Simulation summary

## MoSi2(10-11) surface reaction SiFI3* → SiI3* + F* (hexagonal crystal structure, Si-terminated slab)
rev-vdW-DF2 results
transition-state F–Si bond length for the bond being broken: 1.76 Å
TS imaginary mode frequency with a frozen slab (absolute value): 55 cm^-1
net charge on the adsorbate at the saddle point (Bader partitioning): -0.40 e
zero-point energy correction to the forward activation energy: -0.04 eV